- trigonal AlLaSi2 [P-3m1]: r2SCAN (remark: metallic, and in good metals electrons carry most of the heat) Wiedemann–Franz electronic thermal conductivity at 300 K 25 W m-1 K-1, Pugh's ratio B/G 1.91, speed of longitudinal sound waves 5.61 km/s, transverse wave speed cT 3.12 km/s, Debye velocity 3.47 km/s, θD 370 K, minimal lattice thermal conductivity (k_min) 0.85 W m-1 K-1
- ScRu2SiC [Cmcm]: r2SCAN heat of formation -0.59 eV atom⁻¹
- trigonal Sc3SeI4Br3 [P3m1]: r2SCAN+rVV10 Bader volume averaged over Sc sites 10.9 Å3, Bader volume averaged over Se sites 36.7 Å3, Bader volume averaged over I sites 44.4 Å3, Bader volume averaged over Br sites 38.0 Å3
- orthorhombic Bi2Sc5As [Pnma]: r2SCAN average Sc Bader charge 1.23 e, average Bi Bader charge -1.94 e, average As Bader charge -2.28 e
- Hg2Mo2O7 [P-1]: r2SCAN energy above the ground-state hull 0.0 meV per atom, cohesive energy of the solid 4.55 eV atom⁻¹, density ρ 7.05 g/cm^3, formation energy with SOC -1.634 eV atom⁻¹
- Ba5Bi5Sb2 [C2/m]: r2SCAN+rVV10 heat of formation -0.92 eV atom⁻¹
- CaAlF5 [P212121]: r2SCAN mh* along a 3.8 m0
- tetragonal C10H6CuN4NiS4 [P4_2/mmc]: r2SCAN+rVV10 C–H nearest-neighbor distance 1.07 Å, C–N nearest-neighbor distance 1.33 Å, C–S nearest-neighbor distance 1.71 Å, Cu–N nearest-neighbor distance 2.01 Å, Ni–S nearest-neighbor distance 2.15 Å
- triclinic CaFeVP4O14 [P1]: r2SCAN+U elastic stiffness C45 2.1 GPa, elastic stiffness C46 -4.7 GPa, elastic stiffness C56 5.0 GPa
- hexagonal NiSc6Si2 [P-62m]: r2SCAN spontaneous magnetization 0.21 T, DOS spin polarization at EF 72 %
- trigonal PuScHgO6 [P-31c]: r2SCAN unsigned quadrupole coupling constant (QCC) of O 3.15 MHz, highest NQR transition frequency for O 0.884 MHz
- monoclinic CoNiP2O7 [C2]: r2SCAN+U shear modulus 59.0 GPa, E 156 GPa, Poisson ratio (ν) 0.32, density ρ 4.12 g/cm^3, inverse volume compressibility 144 GPa, elastic anisotropy (universal index) 1.4